Computed values

- CsHO in Cmc2$_1$, (001)-plane biaxial strain: -3%: GGA-PBEsol (remark: without LO-TO splitting) highest optical phonon frequency at Γ 3313 cm-1
- NiTiGe in Pnma: GGA-PBEsol (remark: without LO-TO splitting) highest optical phonon frequency at Γ 318 cm-1
- Sn$_3$Ba$_2$O$_8$ in C2/m, (001)-plane biaxial strain: -0.75%: HISS (remark: without LO-TO splitting) highest optical phonon frequency at Γ 664 cm-1
- Cl$_3$F in Cmc2$_1$, at p = 2 GPa: r²SCAN+D3(BJ) (remark: without LO-TO splitting) highest optical phonon frequency at Γ 545 cm-1
- CoW$_2$Ta$_3$ in P4/mmm: HSE (remark: without LO-TO splitting) highest optical phonon frequency at Γ 235 cm-1
- ScBr$_2$I in C2/m, lattice parameters set to TlBr$_2$I values: rev-vdW-DF2 (remark: without LO-TO splitting) highest optical phonon frequency at Γ 152 cm-1
- TaTiMn4 in F-43m: GGA-PBEsol (remark: without LO-TO splitting) highest optical phonon frequency at Γ 375 cm-1
- Ni$_2$HfSi$_2$ in I4/mmm: r²SCAN (remark: without LO-TO splitting) highest optical phonon frequency at Γ 516 cm-1
- Ga$_2$ZnPd$_4$Sc in P4/mmm: HSE (remark: without LO-TO splitting) highest optical phonon frequency at Γ 257 cm-1
- MoCrTi in Imma: PET-OMat-S (machine-learned potential) (remark: without LO-TO splitting) highest optical phonon frequency at Γ 383 cm-1
- HgPb$_2$CdS$_3$Se in Pm: r²SCAN (remark: without LO-TO splitting) highest optical phonon frequency at Γ 297 cm-1
- RbSbTe$_2$ in R3m: GGA-PBEsol (remark: without LO-TO splitting) highest optical phonon frequency at Γ 154 cm-1